Simulation summary

At the PBE0-D3(BJ) level, the gas-phase reaction Mo(EtCp)2H2 → Mo(EtCp)2 + H2 (remark: not checked against measurements) shows an enthalpy of reaction at 298 K of 110.3 kJ mol⁻¹ and a ΔS(298 K, 1 bar) for the reaction of 145 J/(mol K). At the CCSD(T)//PBE0-D3(BJ) level, the gas-phase reaction SiMe3(NC4H8) + H2O → SiMe3(OH) + pyrrolidine (NC4H8: pyrrolidino) (remark: not checked against measurements) shows an enthalpy of reaction at 298 K of -36.7 kJ mol⁻¹. At the r2SCAN-D4//ωB97X-D3(BJ) level, the gas-phase oxidative addition RhCp(CO) + SiH2Cl2 → RhH(SiHCl2)Cp(CO) (remark: the same calculation in ωB97M-V missed its lab check on transition metals' reaction enthalpies) shows a ΔH_rxn at 298 K of -247.0 kJ mol⁻¹. At the PBE0-D3(BJ)//ωB97X-D3(BJ) level, the exchange reaction Nb(CH₃)₃Cl₂(g) + Al(CH₃)₃(g) → Nb(CH₃)₄Cl(g) + Al(CH₃)₂Cl(g) (remark: not checked against measurements) shows a ΔH_rxn at 298 K of 16.5 kJ mol⁻¹. According to ωB97M(2)//PBE0-D3(BJ), the gas-phase reaction SeH(tBu) → SeH2 + Me2C=CH2 (remark: not checked against measurements) has an enthalpy of reaction at 298 K of 81.1 kJ mol⁻¹. At the PBE0-D3(BJ) level, the gas-phase reaction TaCl5 + H2 → TaHCl4 + HCl (remark: not checked against measurements) shows an enthalpy of reaction at 298 K of 107.5 kJ mol⁻¹ and a ΔS(298 K, 1 bar) for the reaction of 39 J/(mol K). According to ωB97M(2)//PBE0-D3(BJ), the gas-phase reaction AsH2Ph → AsH + C6H6 (remark: not checked against measurements) has an enthalpy of reaction at 298 K of 130.6 kJ mol⁻¹. At the PBE0-D3(BJ)//ωB97X-D3(BJ) level, the gas-phase abstraction Mo(PhEt)2 + H → Mo(cyclo[C(CHCH3)CHCHCHCHCH])(PhEt) + H2 (PhEt: ethylbenzene) (remark: the same calculation in ωB97M-V missed its lab check on transition metals' reaction enthalpies) shows a ΔH_rxn at 298 K of -62.9 kJ mol⁻¹. At the rev-vdW-DF2//PBE0-D3(BJ) level, the gas-phase reaction Al(CH2CHCH2)I2 → AlHI2 + CH2CCH2 (remark: not checked against measurements) shows an enthalpy of reaction at 298 K of 153.7 kJ mol⁻¹. According to PBE0-D3(BJ), the gas-phase reaction MoO2I2 → MoO2I + I (remark: not checked against measurements) has an enthalpy of reaction at 298 K of 281.4 kJ mol⁻¹ and a reaction entropy change, ΔS_r, at 298 K and 1 bar of 147 J/(mol K). According to CCSD(T)//PBE0-D3(BJ), the gas-phase reaction Sc(OEt)3 → ScH(OEt)2 + MeCHO (remark: not checked against measurements) has an enthalpy of reaction at 298 K of 247.7 kJ mol⁻¹. According to r2SCAN+rVV10//PBE0-D3(BJ), the gas-phase reaction SiI4 → SiI3 + I has an enthalpy of reaction at 298 K of 254.7 kJ mol⁻¹. At the PBE0-D3(BJ) level, the gas-phase reaction Ta(CH3O)5 → Ta(CH3O)4 + CH3O (remark: not checked against measurements) shows an enthalpy of reaction at 298 K of 406.6 kJ mol⁻¹ and a reaction entropy change, ΔS_r, at 298 K and 1 bar of 191 J/(mol K). According to ωB97M-V//ωB97X-D3(BJ), the insertion reaction NbI₅ + SiH₂ → Nb(SiH₂I)I₄ in the gas phase (remark: this method missed its lab check on transition metals' reaction enthalpies; the bond is only partly broken in the product) has a ΔH_rxn at 298 K of -247.2 kJ mol⁻¹, a Gibbs free energy of reaction at 100 °C and 1 bar of -185.1 kJ mol⁻¹, a Gibbs free energy of reaction at 200 °C and 1 bar of -168.3 kJ mol⁻¹, a Gibbs free energy of reaction at 300 °C and 1 bar of -151.5 kJ mol⁻¹ and a Gibbs free energy of reaction at 400 °C and 1 bar of -134.9 kJ mol⁻¹. At the ωB97M-V//ωB97X-D3(BJ) level, the gas-phase reaction Si(CH3)3(OCH3) + Si(O)(OSiH3)2 → Si(CH3)3(OSi(OCH3)(OSiH3)2) (second reactant: a molecular model of a silanone, which is an Si=O; surface modeled: silica) (remark: not checked against measurements) shows a ΔH_rxn at 298 K of -327.8 kJ mol⁻¹, a Gibbs free energy of reaction at 100 °C and 1 bar of -261.5 kJ mol⁻¹, a Gibbs free energy of reaction at 200 °C and 1 bar of -242.5 kJ mol⁻¹, a Gibbs free energy of reaction at 300 °C and 1 bar of -223.5 kJ mol⁻¹ and a Gibbs free energy of reaction at 400 °C and 1 bar of -204.4 kJ mol⁻¹. At the r2SCAN-D4//PBE0-D3(BJ) level, the gas-phase reaction Al(N(CH3)2)2(CH3O) → AlH(N(CH3)2)(CH3O) + CH3NCH2 (remark: not checked against measurements) shows an enthalpy of reaction at 298 K of 166.6 kJ mol⁻¹.